When Li-doped (10^17.5 cm⁻³) CuBr alloyed with 35% CuI and grown at 250 °C with an anion share of 1 is calculated with VASP (PBEsol with hybrid band edges), the log10 p (cm^-3) is 17.88, the acceptor level measured from the valence-band edge is 0.207 eV, the log10 of the compensating charge density in cm⁻³ is 18.27 and the μ − μ_sat is -0.441 eV.
We ran HSE (33% exact exchange) defect energies in mass action on Be-doped (10^17.9 cm⁻³) GaAs alloyed with 40% GaP and grown at 600 °C with an anion share of 0.7 and found that its log10 p (cm^-3) is 17.83 and its log10 of the compensating charge density in cm⁻³ is 13.52.